Calculated properties

With optB88-vdW//rev-vdW-DF2, we obtain for *AlFI2 → *AlI2 + *F on the Al/Co-terminated CoAl(110) facet (remark: this method puts whole depositions too far uphill; an adsorbate has partly split; a bond is so stretched that an adsorbate may be little more than its pieces) a reaction energy for separately adsorbed reactants and products of 0.98 eV. Calculations on *CHCNH2 → *CCNH2 + *H on the Ni/Si-terminated NiSi(111) facet with optB88-vdW//rev-vdW-DF2 (remark: not checked against measurements) yield a reaction energy for separately adsorbed reactants and products of 0.32 eV. With optB88-vdW//rev-vdW-DF2, we obtain for the reaction SiH2I2* → SiHI2* + H* on Si-terminated CoSi2(111) precovered with 4.0 (Cp) per nm² (1.49 nm² of surface per periodic cell) (remark: not checked against measurements; the layer rearranges into a higher form than its reference, and a lower one may exist) a reaction energy for separately adsorbed reactants and products of 0.46 eV. Calculations on the reaction Hf(NMe2)4 → HfC8H24N4(H)* (in which the surface's O-H bond parts, with what it took from the surface in brackets; Hf(NMe2)4 = tetrakis(dimethylamido)hafnium) at a full inhibitor layer of ethanol (bound by EtOH + OH* → C2H5O* + H2O; 5.9 per nm²), less one molecule per cell, on amorphous HfO2 surface bearing 6.7 OH groups per nm² (cell footprint 1.19 nm²) with rev-vdW-DF2//r2SCAN+rVV10 (remark: not checked against measurements; a product has no bond to the surface, and might desorb; one patch of a glass that a learned potential made) yield an adsorbed-product state energy with respect to the isolated reactants of -0.05 eV. With rev-vdW-DF2, we obtain for splitting of chemisorbed CH2C(C)CH2 into adsorbed CH2C(C)CH and a hydrogen adatom on Al-terminated RuAl(100) (remark: not checked against measurements) a reaction energy for separately adsorbed reactants and products of 1.47 eV. With optB88-vdW//rev-vdW-DF2, we obtain for the reaction Rh(EtCp)(cod)* + O* → Rh(cyclo[CH2CH2CHCHCH2CHCHCH])(EtCp)* + OH* on Rh(111) (cod: 1,5-cyclooctadiene) (remark: this method puts whole depositions too far uphill) a reaction energy for separately adsorbed reactants and products of -1.33 eV. Calculations on the etch step (*Si)2(*SiF)Si• + CF3I(g) → (*Si)2(*SiF)SiI + CF3(g) (the dangling bond taking I from CF3I) on Si(100)-(2×1):F with one F per dimer atom (computational cell spanning 1.18 nm² in the surface plane) with HSE06-D3(BJ)//r2SCAN+rVV10 with a ωB97M-V cluster correction (remark: not checked against measurements) yield an energy of reaction for infinitely separated reactants and products of -0.61 eV, an energy of the adsorbed products relative to the separated reactants of -0.71 eV and a desorption energy E_des of the volatile product of 0.09 eV. With rev-vdW-DF2//r2SCAN+rVV10, we obtain for the etch step *ReO3 + *F → ReO3F(g) (the Re is an adatom, and takes F from the terrace) on (0001) surface of rhenium carrying 3.8 F per nm² on the terrace (simulation cell with a 1.05 nm² cross-section parallel to the surface) (remark: not checked against measurements) a ΔE_rxn (to separated products) of 2.98 eV, an energy change to the adsorbed product in its lowest-energy binding mode found of 0.32 eV and a product desorption energy from the most stable adsorption geometry found of 2.66 eV. With RPBE//rev-vdW-DF2, we obtain for the reaction Si(CH3)3(N(C(CH3)(NCH(CH3)2))(CH(CH3)2))* → iPr-amd* + Si(CH3)3* on Cu(111) (iPr-amd: N,N'-diisopropylacetamidinate) (remark: not checked against measurements) a reaction energy for separately adsorbed reactants and products of 0.53 eV. Calculations on the surface reaction cyclo[C(C)CCCHCHCH](a) → CCCHCHCHCC(a) on the Ru(10-15) facet with rev-vdW-DF2 (remark: not checked against measurements) yield a reaction energy for separately adsorbed reactants and products of 0.13 eV. With optB88-vdW//r2SCAN+rVV10, we obtain for the reaction O-H* + RuCpEt(CO)2 → O-RuEt(CO)2* + CpH (RuCpEt(CO)2 = dicarbonyl(cyclopentadienyl)(ethyl)ruthenium) on TiN(111) covered by a complete O layer continuing the N sublattice, with H on one third of the O atoms (cell footprint 0.93 nm²) (remark: not checked against measurements) a reaction energy including product desorption, relative to the separated reactants of -0.20 eV. Calculations on splitting of chemisorbed SiF2CH3 into adsorbed SiFCH3 and a fluorine adatom on Si-terminated NbSi2(10-12) with RPBE//rev-vdW-DF2 (remark: not checked against measurements) yield a reaction energy for separately adsorbed reactants and products of 0.31 eV. Calculations on the reaction Al(N(CH3)2)(C2H5)2* → Al(C2H5)2* + N(CH3)2* on Al-terminated Al3Ta(110) with optB88-vdW//rev-vdW-DF2 (remark: this method puts whole depositions too far uphill) yield a reaction energy for separately adsorbed reactants and products of 0.37 eV. With optB88-vdW//rev-vdW-DF2, we obtain for SiHOH* → OH* + SiH* on hex. MoSi2(10-11) (Si-term.) (remark: not checked against measurements) a reaction energy for separately adsorbed reactants and products of -0.25 eV. Calculations on the reaction CH2CH* → C2H2* + H* on Ir(211) with RPBE//rev-vdW-DF2 (remark: not checked against measurements) yield a reaction energy for separately adsorbed reactants and products of -0.08 eV. Calculations on the process Al(acac)Cl_ad → AlCl_ad + acac_ad on RhAl(110) (mixed Al/Rh termination) (acac: acetylacetonate) with optB88-vdW//rev-vdW-DF2 (remark: this method puts whole depositions too far uphill) yield a reaction energy for separately adsorbed reactants and products of 0.96 eV. With HSE06-D3(BJ)//r2SCAN+rVV10, we obtain for the reaction Ge (second layer) + Si (top layer) → Ge (top layer) + Si (second layer) (direct exchange between the top two layers; the two bonded atoms swap places directly, with no adatom or vacancy to help) on Cl-covered Si(001)-2×1 (2.36 nm² cell) (remark: not checked against measurements) a reaction energy of 0.33 eV. With optB88-vdW//rev-vdW-DF2, we obtain for the SiO* → O* + Si* step on silicon-terminated TaSi2(10-12) (remark: not checked against measurements; the surface itself rearranges) a reaction energy for separately adsorbed reactants and products of -0.56 eV. With rev-vdW-DF2, we obtain for the reaction Al(CH3CH(CH2)CH3)(iPr-amd)* → Al(CH3CH(CH2)CH3)* + iPr-amd* on Al-terminated θ-CuAl2(001) (iPr-amd: N,N'-diisopropylacetamidinate) (remark: this method puts whole depositions too far uphill) a reaction energy for separately adsorbed reactants and products of 0.18 eV. Calculations on decomposition of surface-bound Ti(CH3NCH2) to Ti* and CH3NCH2* on Al-terminated Al3Ti (110) with RPBE//rev-vdW-DF2 (remark: this method puts whole depositions too far uphill) yield a reaction energy for separately adsorbed reactants and products of 1.35 eV. With RPBE//r2SCAN+rVV10, we obtain for the etch step *TiCl + *Cl → TiCl2(g) (the Ti is an adatom, and takes Cl from the terrace) on (0001) surface of titanium carrying 3.4 Cl per nm² on the terrace (simulation cell with a 1.19 nm² cross-section parallel to the surface) (remark: not checked against measurements; its electronic state is in doubt; r2SCAN+rVV10's magnetism here may be an artefact) a ΔE_rxn (to adsorbed products) of -0.07 eV and an energy change to the adsorbed product in its lowest-energy binding mode found of -0.18 eV. Calculations on the reaction Al(CH3)2(Cp)* → Al(CH3)2* + (Cp)* on Al-terminated γ-TiAl(110) with rev-vdW-DF2 (remark: this method puts whole depositions too far uphill) yield a reaction energy for separately adsorbed reactants and products of -0.04 eV. With RPBE//rev-vdW-DF2, we obtain for cyclo[CCHCH(O)CH2CH2CH](ads) + O(ads) → cyclo[CCCH2CH2CH(O)CH](ads) + OH(ads) on W(110) (remark: not checked against measurements) a reaction energy for separately adsorbed reactants and products of 0.38 eV. Calculations on the reaction MoCl5 → MoCl5* (between the inhibitors) at a full inhibitor layer of butanethiol (bound by BuSH → C4H9S* + ½ H2; 5.9 per nm²) on pristine Mo(110) (cell footprint 1.54 nm²) with optB88-vdW//r2SCAN+rVV10 (remark: not checked against measurements; its electronic state is in doubt; the inhibitors move aside, over an unknown barrier) yield an adsorbed-product state energy with respect to the isolated reactants of -1.61 eV.